## the aqueous oxidation of the Ga-P bond of Ga(OH)2(H2O)-PH2 (a cluster model of GaP) by H2O2, no further explicit waters, etchant at 1 mol/L, multistep oxidation
DLPNO-CCSD(T)/CBS//B3LYP-D4 plus ωB97M-V/SMD solvation results
remark: this method missed its lab check; includes the metal's uptake of water; the metal may hold too few waters
G_rel of the product complex (25 °C, reference: infinitely separated reactants): -360.8 kJ/mol

## CH3 adsorbed on Mo(321) with a precoverage of 1.2 C6H6 nm⁻², 1.67 nm² of surface per periodic cell
optB88-vdW//rev-vdW-DF2 results
remark: the same calculation in rev-vdW-DF2 missed its lab check on clean surfaces; the clean surface's cell may differ in width
ΔE_ads relative to the clean surface (positive = weaker adsorption): 0.02 eV

## 4H-carborundum, pair made of a silicon vacancy defect and a titanium-for-silicon substitution (Vac_Si–Ti_Si), Si_h–Si_k site pair, M(q = -2) = 2 μ_B, M(q = -3) = 1 μ_B
HSE06 results
remark: such energies were too low in their lab check
vertical emission energy for radiative electron capture at charge state -2: 0.17 eV
vertical optical ionization energy, electron to the conduction band, initial charge state -3: 0.92 eV
vertical PL energy, valence band hole captured by the defect at q = -3: 2.22 eV
vertical optical ionization energy, hole to the valence band, initial charge state -2: 2.97 eV

## bare Ag(111) surface, ordered monolayer of the phosphonic acid C8H19O3P (R-PO(OH)2 → RPO3* + H2, R = octyl), molecules packed at 3.97 per nm², 2 to a cell
optB88-vdW on rev-vdW-DF2 geometries results
remark: this kind of calculation missed its lab check; such changes were mostly too negative; noisy by about 0.05 eV
change in work function after coating (Δφ): 0.54 eV

## aqueous conversion of [WO3(C2H4NO2)(C2H5NO2)]⁻ (distorted octahedral, singlet, ligand bound by 1 amine N and 2 carboxyl O, protonated at amine N) to [WO2(C2H4NO2)(C2H5NO2)(OH)2]⁻ (octahedral, singlet, ligand bound by 1 amine N and 1 carboxyl O, protonated at amine N), balanced by liquid water; ligand, in any protonation state: glycinate
r²SCAN-D4/SMD//B3LYP-D4 with no outer waters results
remark: not checked against measurements
standard ΔG at 25 °C: 15.1 kJ/mol

## hexagonal TaN (tantalum mononitride) [P-6m2, no. 187], antimony interstitial (Sb_i)
r2SCAN results
remark: not checked against measurements; it pushes an atom of N off its site
E_sol(Sb) vs. bulk Sb: 14.80 eV

## amorphous HfO2 with a surface OH density of 6.7 nm⁻², band of the antisymmetric Hf-O stretch of OH bonded to two Hf (mixed with the bend of OH bonded to two Hf; the higher in wavenumber of 2 such; one mode per cell) at the reacting site before the step O-HfCl3* + H2O → O-HfCl2(OH)* + HCl (earlier: HfCl4 binds at O-H and loses Cl as HCl), cell covering 1.2 square nanometres
PBEsol results
remark: one small patch, and a learned potential made the glass
bond length averaged over the stretching bonds: 2.080 Å

## cubic zinc(II) sulfide, bromine interstitial (Br_i), in the lowest-energy configuration along its migration path
r2SCAN results
remark: not checked against measurements
relaxation volume in charge state +1 with the Fermi level at the valence band maximum: 35.1 Å³
relaxation volume of the defect with charge +1, electron chemical potential at the CBM: 44.5 Å³

## alpha-aluminium oxide, pair made of a chlorine-for-oxygen substitution and a carbon-for-aluminum substitution (Cl_O–C_Al), charge +1, spin 1/2, about C1 symmetry, nucleus: Al with 6 O at 1.85 to 2.17 Å, 2.8 Å from the atom with the most spin
r²SCAN on HSE06 geometries results
aluminum-27 nuclear quadrupole coupling eQV_zz/h: 6.55 MHz
Voronoi spin population of the atom: 0.003 electrons

## adsorbed CHCHCCH(O)CH2CH2CCH on Rh(100)
optB88-vdW//rev-vdW-DF2 results
remark: the same calculation in rev-vdW-DF2 missed its lab check
formation energy relative to CH4(g), H2O(g) and H2(g): 6.23 eV

## cubic Mo3Al [Pm-3n, no. 223], isolated 0.61 nm thick (110) slab, slab of 7 atomic planes cleaved to leave Mo 0.87 Å above the underlying Al plane on each face, conduction along [001] at 300 K
r2SCAN results
remark: not checked against measurements; magnetic here, unlike the bulk, perhaps spuriously; functionals differ widely on its moments
ballistic conductance per width G/W at -0.2 eV relative to the Fermi level: 6.21 G₀/nm
ballistic conductance per width G/W at -0.1 eV relative to the Fermi level: 6.05 G₀/nm
ballistic conductance per width G/W at +0.1 eV relative to the Fermi level: 5.55 G₀/nm
ballistic conductance per width G/W at +0.2 eV relative to the Fermi level: 6.24 G₀/nm

## CH2CCC(a) → CH2C(a) + C2(a), CoSi2(110), Co/Si termination
r²SCAN+rVV10//rev-vdW-DF2 results
remark: not checked against measurements
surface reaction energy ΔE, each adsorbate in its own cell: 0.79 eV

## Ag atom occupying an Nb site in amorphous Ni60Nb40, site average
RPBE on r²SCAN geometries results
remark: not checked against measurements; a learned potential made the glass; only 2 sites gave a value; sites were chosen for an easy hop of the host's atom
binding energy to a neighboring Nb vacancy (positive = attractive): -0.03 eV
migration energy for exchange with a neighbouring Nb vacancy: 0.69 eV

## amorphous SiO2 slab with 2.1 –OSiMe3/nm² and 2.1 OH/nm² on its surface, surface Si atom (bonded to O and 2 C, and to Cl of the adsorbate; 1.1 Å below the adsorbate-free surface's top heavy atom) beside reacted BCl3 (split into CH3BCl2 (with CH3 from the slab, with no bond to the surface) and Cl (on Si)), adsorbed at a surface density of 0.69 × 10¹⁴ per cm²
PBEsol ΔSCF on r²SCAN+rVV10 geometries results
remark: its lab check passed, but had no case like this; one small patch, and a learned potential made the glass; the surface is metastable, as it has a lower form; other products may be lower
E_B(Si 2p3/2) (adsorbate-free surface E_vac = 0, calibrated to one experimental line): 106.67 eV
Si 2p3/2 core-level shift with respect to the substrate line: -1.45 eV

## Ge(111), with one F on each top Ge atom, etch step (*Ge)GeF3 + Cl2(g) → *GeCl + GeClF3(g) (Cl2 breaking the last Ge-Ge back bond; once the site has reacted with 2 F2), 1.25 nm² cell
r²SCAN+rVV10 results
remark: not checked against measurements; an adsorbed atom starts beneath the surface
ΔE_rxn (separated reactants → separated products): -2.32 eV

## C [Fd-3m], Hg on C's site, charge -1, spin 1/2, about C3v symmetry, nucleus: C with 4 C at 1.54 to 1.57 Å, 4.7 Å from the atom with the most spin, mean of 3 alike
PBEsol on HSE06 geometries results
remark: a mean over unlike nuclei or directions
carbon-13 contact hyperfine coupling: 7.34 MHz
b(¹³C) (where A∥ = a + 2b): 0.60 MHz
Voronoi spin population of the atom: 0.006 electrons